DFT results

With rev-vdW-DF2, we obtain for the reaction Ir(hfac)* + O* → Ir(CF3C(O)CC(CF3)O)* + OH* on Ir(111) (hfac: hexafluoroacetylacetonate) (remark: this method missed its lab check; the barrier may be too low, as DFT didn't follow the whole path) an activation barrier from the separately adsorbed reactants of 1.88 eV.
With optB88-vdW//rev-vdW-DF2, we obtain for the reaction Ru(acac)3* + H* → Ru(acac)2* + Hacac* on Ru(0001) precovered with 7.5 H per nm² (1.59 nm² cell, Hacac: acetylacetone (enol), acac: acetylacetonate) (remark: the same calculation in rev-vdW-DF2 missed its lab check on clean surfaces' barriers; the barrier may be too low, as DFT didn't follow the whole path; DFT didn't follow the whole path) an activation barrier from the separately adsorbed reactants of 1.36 eV.
With optB88-vdW//rev-vdW-DF2, we obtain for NbBr5* + SiH3* → NbBr4* + SiH3Br* on NbSi2(10-12) (Si termination) (remark: the same calculation in rev-vdW-DF2 missed its lab check; the surface itself rearranges; the barrier may be too low, as DFT didn't follow the whole path) an activation barrier from the separately adsorbed reactants of 1.02 eV.
With rev-vdW-DF2, we obtain for the surface reaction CH3CH2OH* + F* ⟶ CH3CH2O* + HF* on the W(110) slab (remark: this method missed its lab check; a lower minimum lies just before the saddle) an activation barrier from the separately adsorbed reactants of 0.35 eV.
With rev-vdW-DF2, we obtain for the reaction H2* + I* → HI* + H* on Si-terminated hexagonal MoSi2(10-11) (remark: this method missed its lab check; the surface itself rearranges; DFT didn't follow the whole path) an activation barrier from the separately adsorbed reactants of 1.23 eV.
Calculations on the reaction of adsorbed cyclo[CCHCHCHCH] with adsorbed O to adsorbed cyclo[CCCHCHCH] and OH on Mo(111) with rev-vdW-DF2 (remark: this method missed its lab check) yield an activation barrier from the separately adsorbed reactants of 1.03 eV.
With r2SCAN+rVV10//rev-vdW-DF2, we obtain for the surface reaction CHCHCHCHCHO* + O* ⟶ CHCHCHCHCO* + OH* on the Rh(111) slab (remark: the same calculation in rev-vdW-DF2 missed its lab check; a lower path, on which other bonds change too, may exist; the slab's lower magnetic state isn't used) an activation barrier from the separately adsorbed reactants of 1.80 eV.
Calculations on the surface reaction H2O* + Cl* → HCl* + OH* on the Al-terminated RuAl(100) surface with rev-vdW-DF2 (remark: this method missed its lab check; a lower minimum lies just before the saddle) yield an activation barrier from the separately adsorbed reactants of 0.94 eV.
Calculations on the surface reaction CCHCHO* + O* ⟶ CCHCO* + OH* on the Co(0001) slab with optB88-vdW//rev-vdW-DF2 (remark: the same calculation in rev-vdW-DF2 missed its lab check) yield an activation barrier from the separately adsorbed reactants of 1.52 eV.
Calculations on the surface reaction H2O* + Cl* ⟶ HCl* + OH* on the Ni(111) slab with r2SCAN+rVV10//rev-vdW-DF2 (remark: the same calculation in rev-vdW-DF2 missed its lab check) yield an activation barrier from the separately adsorbed reactants of 1.28 eV.
With optB88-vdW//rev-vdW-DF2, we obtain for the elementary step H2O(ads) + Cl(ads) → HCl(ads) + OH(ads) on C54-TiSi2(111) with Si termination (remark: the same calculation in rev-vdW-DF2 missed its lab check) an activation barrier from the separately adsorbed reactants of 0.30 eV.
With r2SCAN+rVV10//rev-vdW-DF2, we obtain for Al(C2H5)3F* + RhF5* -> Al(C2H5)2F* + Rh(C2H5)F5* on Al/Rh-terminated RhAl (110) (remark: the same calculation in rev-vdW-DF2 missed its lab check; a bond is so stretched that an adsorbate may be little more than its pieces; the barrier may be far too high, as the path may not begin at the reactant's lowest pose; the path may not begin at the reactant's pose; only an estimate, as no saddle converged; a reactant or product has no intact minimum) an activation barrier from the separately adsorbed reactants of 2.27 eV.
With RPBE//rev-vdW-DF2, we obtain for the reaction WBr5* + SiH3* → WBr4* + SiH3Br* on Si-terminated tetragonal WSi2(112) (remark: further bonds break past the saddle; the top lies below the separated reactants or products) an activation barrier from the separately adsorbed reactants of 0.34 eV.
With r2SCAN+rVV10//rev-vdW-DF2, we obtain for the reaction TiCl4* + Al* → TiCl3* + AlCl* on Al-terminated Al3Ti(110) (remark: the same calculation in rev-vdW-DF2 missed its lab check) an activation barrier from the separately adsorbed reactants of 0.77 eV.
With r2SCAN+rVV10//rev-vdW-DF2, we obtain for the Langmuir–Hinshelwood reaction of NH2* with O* yielding NH* and OH* on N-terminated epsilon-TaN(10-11) (remark: the same calculation in rev-vdW-DF2 missed its lab check; the barrier may be too low, as DFT didn't follow the whole path; a much lower path may exist) an activation barrier from the separately adsorbed reactants of 1.39 eV.
Calculations on acac_ad + NH3_ad → Hacac_ad + NH2_ad on the (111) surface of Cu (Hacac: acetylacetone (enol), acac: acetylacetonate) with r2SCAN+rVV10//rev-vdW-DF2 (remark: the same calculation in rev-vdW-DF2 missed its lab check; a lower minimum lies just before the saddle) yield an activation barrier from the separately adsorbed reactants of 0.97 eV.
With optB88-vdW//rev-vdW-DF2, we obtain for N(CH3)2* + NH3* -> HN(CH3)2* + NH2* on Hf/N-terminated HfN (100) (remark: the same calculation in rev-vdW-DF2 missed its lab check; the program warned about an electronic state; a lower minimum lies just before the saddle; the top lies below the separated reactants or products) an activation barrier from the separately adsorbed reactants of -0.11 eV.
With RPBE//rev-vdW-DF2, we obtain for the reaction Ni(CH2CHCH2)(Cp)* + H* → Ni(Cp)* + CH3CHCH2* on Ni-terminated δ-Ni2Si(100) (axes b < a < c) (remark: only an estimate, as no saddle converged) an activation barrier from the separately adsorbed reactants of 0.72 eV.
With rev-vdW-DF2, we obtain for the surface step AlBr* + H* → Al* + HBr* on the Al/Sc-terminated Al3Sc(111) surface (remark: this method missed its lab check; only an estimate, as no saddle converged; the top lies below the separated reactants or products) an activation barrier from the separately adsorbed reactants of 1.66 eV.
With rev-vdW-DF2, we obtain for the reaction TiCpCl3* + SiH3* → TiCpCl2* + SiH3Cl* on Si-terminated TiSi(210) (axes b < c < a) (remark: this method missed its lab check) an activation barrier from the separately adsorbed reactants of 0.23 eV.
With optB88-vdW//rev-vdW-DF2, we obtain for the surface step SiH4* + Cl* → SiH3* + HCl* on the Si/Ti-terminated (0001) face of Ti5Si3 (remark: the same calculation in rev-vdW-DF2 missed its lab check; the program warned about an electronic state) an activation barrier from the separately adsorbed reactants of 3.15 eV.
Calculations on Al(CH3)3Cl* + Ta(CH3)3Cl* → Ta(CH3)4Cl* + Al(CH3)2Cl* on Al3Ta(110) (Al termination) with rev-vdW-DF2 (remark: this method missed its lab check; only an estimate, as no saddle converged) yield an activation barrier from the separately adsorbed reactants of 1.43 eV.
With rev-vdW-DF2, we obtain for the reaction Co(tmeda)Cl2* + Al(CH3)2* → Co(tmeda)Cl* + Al(CH3)2Cl* on Al/Co-terminated CoAl(110) (tmeda: tetramethylethylenediamine) (remark: this method missed its lab check; only an estimate, as no saddle converged) an activation barrier from the separately adsorbed reactants of 0.11 eV.